orthorhombic BaMg₂SeS₂ (space group Immm, #71), +1.5% axial strain in the [001] direction by HISS -> calculated lowest direct bandgap 3.103 eV